Simulation summary

Compound; Symmetry; Case; Theory; Remark; Result
bare Ta(110); -; "S atom (in FS; bonded to F, and to 4 Ta of the surface) of reacted SF6 (split into FS (on Ta) and 5 × F (on Ta)), coverage 0.81 per nm²"; RPBE ΔSCF on r2SCAN+rVV10 geometries; "not checked against measurements; other products may be lower"; shift in S 2p3/2 core ionisation energy (binding energy plus adsorbate-free surface work function) relative to sulfur attached to 6 F in SF₆ gas -11.70 eV
C; No. 227; Si on C's site at the perfect 60° dislocation, Burgers vector 1/2⟨110⟩, line along ⟨110⟩, glide plane (111), core structure: glide set, with a 5/7 ring and its core atoms paired along the line, one defect per 10.1 Å of line; HSE06 on r2SCAN geometries; the same calculation in r2SCAN missed its lab check in Si; segregation energy to the dislocation for charge state 0, sign chosen so that positive means attraction 4.06 eV
Ni₂Si; No. 62; substitutional iridium impurity at the silicon site (Ir_Si), rich limits set by the pure elements or spontaneous vacancies, ignoring other compounds; PBEsol on r2SCAN geometries; not checked against measurements; "solution energy of Ir under Ni-rich conditions, relative to bulk Ir 1.00 eV; solution energy of Ir under Si-rich conditions, relative to bulk Ir 2.88 eV"
decomposition of surface-bound CF₃CHO to surface-bound CF₃CO and H on Ir(111) with 2.9 coadsorbed I atoms per nm²; -; 1.03 nm² cell; r2SCAN+rVV10//rev-vdW-DF2; not checked against measurements; ΔE_r (each adsorbed species calculated separately) -0.58 eV
amorphous In-Zn-O with In:Zn = 1:3; -; "Zn atom (bonded to 3 O and 1 H; to 3 O without the defect; 1.66 Å from the defect) at interstitial H (charge -1; as H on metal; nearest metals Zn at 1.6 Å, Zn at 1.7 Å, Zn at 2.0 Å, Zn at 2.6 Å and Zn at 3.4 Å)"; HSE06 on r2SCAN geometries; "such values missed their lab check; a learned potential made the glass; usually not the lowest form at this charge"; ⁶⁷Zn NMR quadrupolar coupling parameter C_Q 13.1 MHz
the aqueous cleavage of the Si-O bond of Si(OH)3-OTi(OH)3 (a cluster model of a silicate of Ti) by water; -; 3 further explicit waters, in pure water, associative path; ωB97M-V/SMD//B3LYP-D4; "this method missed its lab check; includes the metal's uptake of water; the metal may hold too few waters; forms with a further bridge, which can be much lower, were left out"; "relative electronic energy of TS1 (Si–O formation and H transfer, separated reactants set to zero) -16.0 kJ/mol; electronic energy of the adduct intermediate relative to the separated reactants -33.9 kJ/mol; electronic energy of the silicon–oxygen bond cleavage transition state (TS2) referenced to the infinitely separated reactants -16.5 kJ/mol; electronic energy change from the isolated reactants to the product complex -42.2 kJ/mol"
amorphous In-Zn-O with In:Zn = 5:1; -; "In atom (neighbours O at 2.11, 2.12, 2.17, 2.24 and 2.39 Å; H at 1.81 Å; nearest metal In at 3.29 Å; 1.81 Å from the defect) at interstitial H (charge -1; as H on metal; nearest metals In at 1.8 Å, In at 2.1 Å, In at 2.8 Å, In at 3.1 Å and In at 3.2 Å)"; LAK on r2SCAN geometries; "such values missed their lab check, which had only other elements; a learned potential made the glass; usually not the lowest form at this charge"; "¹¹⁵In NMR quadrupolar coupling parameter C_Q 160 MHz; asymmetry parameter η of the electric field gradient tensor 0.26"
TiSi2; Fddd; randomly placed Al atoms on Si sites, 11.9 per 100 lattice sites, or 18% of the Si sites; r2SCAN on PBEsol geometries; -; "approximate Ti share of the projected DOS at the Fermi level 84 %; approximate Si share of the projected DOS at the Fermi level 13 %; approximate Al share of the projected DOS at the Fermi level 3 %"
MgO; No. 225; pair made of a substitutional scandium impurity at the magnesium site and a substitutional scandium impurity at the magnesium site (Sc_Mg–Sc_Mg), charge 0, spin 1, about D2h symmetry, nucleus: O with 6 Mg at 2.08 to 2.11 Å, 4.7 Å from the atom with the most spin, mean of 2 alike; PBEsol on HSE06 geometries; -; "isotropic hyperfine interaction with the oxygen-17 nucleus -2.77 MHz; anisotropic part b of the ¹⁷O hyperfine interaction (A∥ = a_iso + 2b) -0.12 MHz; ¹⁷O quadrupole coupling constant 0.53 MHz; atomic spin population (Voronoi partitioning) 0.002 electrons"
TaN; No. 189; substitutional lanthanum impurity at the tantalum site (La_Ta), the lowest of the inequivalent sites, rich limits set by the pure elements or spontaneous vacancies, ignoring other compounds; PBEsol on r2SCAN geometries; "not checked against measurements; may not be converged with the cell's size"; "solution energy of La under Ta-rich conditions, relative to bulk La 1.75 eV; solution energy of La under N-rich conditions, relative to bulk La -0.94 eV"
Si2CN4; Aea2; interstitial Ru; r2SCAN with HSE06 band edges; "a lower state may be missing; less sure for a partly filled d or f shell; a charge may not be stable; an unsure finite-size correction; the carriers may be the host's own; the host's gap may be too narrow"; "trap level E_t − E_v (3+/2+) 0.21 eV; trap depth E_c − E_t (3+/2+) 5.56 eV"
In3AlAs4; P-43m; Cd on In's site, an ordered alloy; DD-RSH-CAM; "spin-orbit coupling matters here, and is left out; may be too deep; this method missed its lab check"; "acceptor ionization energy (0/-) 0.25 eV; trap depth E_c − E_t (0/-) 0.91 eV"